Calculated properties

[r²SCAN] rhombohedral Zn8Au6Mn (R-3, no. 148): energy of formation = -0.20 eV per atom
[r²SCAN] Na4Pb (I4/m): energy of formation = -0.19 eV per atom
[r²SCAN] Y2Ga3Si (Pmm2): energy of formation = -0.76 eV per atom
[r²SCAN] Cu2ZnAl (P4/mmm): energy of formation = -0.18 eV per atom
[r2SCAN+rVV10] orthorhombic Rb5PSe4Cl2 (Amm2, no. 38): energy of formation = -1.39 eV per atom
[r2SCAN+rVV10] SiSe (Imma): energy of formation = -0.31 eV per atom
[r²SCAN] monoclinic Sn4Pt2Sr3 (C2/m, no. 12): energy of formation = -0.82 eV per atom
[r²SCAN] monoclinic IrAlSr4O8 (P2_1/c, no. 14): energy of formation = -2.64 eV per atom
[r²SCAN] tetragonal Ga5RhHf (P4/mmm, no. 123): energy of formation = -0.48 eV per atom
[r2SCAN+rVV10] CsMgI3 (P63/mmc): energy of formation = -1.48 eV per atom
[r²SCAN] BaAg2In (P63/mmc): energy of formation = -0.32 eV per atom
[r2SCAN+rVV10] Er5CoSb2 (Pnma): energy of formation = -0.80 eV per atom
[r²SCAN] ZrFeAs2 (P4/nmm): energy of formation = -0.69 eV per atom
[r²SCAN] Ca2Co2Ge2N (C2/m): energy of formation = -0.58 eV per atom
[r2SCAN+rVV10] Y5ZnTe4 (I4/m): energy of formation = -1.35 eV per atom
[r2SCAN+rVV10] C14H15FN2O2S (P-1): energy of formation = -0.23 eV per atom
[r2SCAN+rVV10] monoclinic U3Ba2S9 (C2/c, no. 15): energy of formation = -1.89 eV per atom
[r²SCAN] KNaHfF6 (P-31c): energy of formation = -3.66 eV per atom
[r2SCAN+rVV10] monoclinic Sn3TeSe6 (P2_1/m, no. 11): energy of formation = -0.28 eV per atom
[r²SCAN] triclinic Sn3Ga2In3 (P-1, no. 2): energy of formation = 0.12 eV per atom
[r2SCAN+rVV10] rhombohedral CuAg3S2 (R-3m, no. 166): energy of formation = -0.04 eV per atom
[r²SCAN] orthorhombic TaGd3O7 (Pnma, no. 62): energy of formation = -3.62 eV per atom
[r2SCAN+rVV10] monoclinic C6H18I4N2Pb (P2_1/c, no. 14): energy of formation = -0.33 eV per atom
[r²SCAN] hexagonal Co4YSi (P-6m2, no. 187): energy of formation = -0.28 eV per atom
[r²SCAN] Mg2PdIn (P4/mmm): energy of formation = -0.46 eV per atom
[r²SCAN] triclinic SmHP4O12 (P-1, no. 2): energy of formation = -2.50 eV per atom
[r2SCAN+rVV10] monoclinic SnCl4·5H2O (C2/c, no. 15): energy of formation = -1.15 eV per atom
[r²SCAN] Ag2AuVS4 (I-42m): energy of formation = -0.41 eV per atom
[r2SCAN+U] monoclinic WInSr2O6 (P2_1/c, no. 14): energy of formation = -2.64 eV per atom
[r²SCAN] rhombohedral In3AgTl2F12 (R-3m, no. 166): energy of formation = -2.43 eV per atom
[r²SCAN] CrTa3Se6 (P6322): energy of formation = -0.93 eV per atom
[r²SCAN] tetragonal AgLa2 (I4/mcm, no. 140): energy of formation = -0.15 eV per atom